Calculated properties

PBEsol predicts that the (100) surface of Sc3NiC4 (space group Immm) (6.8 Å film) has an electronic density of states near the Fermi level (within about 0.2 eV) of 0.633 states/eV per atom.
PBEsol gives the (1 1 0) surface of tetragonal Al$_{2}$Ru$_{3}$Mo (space group P4/mmm, No. 123) (4.2 Å film) an electronic density of states near the Fermi level (within about 0.2 eV) of 1.240 states/eV per atom.
LDA gives a (0001) film of TaAlSi (about 11 Å thick) an electronic density of states near the Fermi level (within about 0.2 eV) of 0.511 states/eV per atom.
r2SCAN predicts that the (1 0 0) surface of tetragonal AgNiCaGe (space group P4/nmm, No. 129) (7.9 Å film) has an electronic density of states near the Fermi level (within about 0.2 eV) of 0.389 states/eV per atom.
HSE06 predicts that the (110) surface of Ta3W2Ru (space group P4/mmm) (4.5 Å film) (remark: doubtful) has an electronic density of states near the Fermi level (within about 0.2 eV) of 0.815 states/eV per atom.
r2SCAN predicts that the (1 0 0) surface of monoclinic SnCu$_{2}$Pd$_{2}$ (space group C2/m, No. 12) (12.6 Å film) has an electronic density of states near the Fermi level (within about 0.2 eV) of 0.382 states/eV per atom.
LDA gives the (11$\bar{2}$0) surface of trigonal ZnPt$_{2}$Ge$_{2}$ (space group P$\bar{3}$m1, No. 164) (8.6 Å film) an electronic density of states near the Fermi level (within about 0.2 eV) of 0.311 states/eV per atom.
HISS predicts that the (0 0 1) surface of monoclinic CuNbTe$_{2}$ (space group P2$_{1}$/m, No. 11) (6.9 Å film) has an electronic density of states near the Fermi level (within about 0.2 eV) of 0.149 states/eV per atom.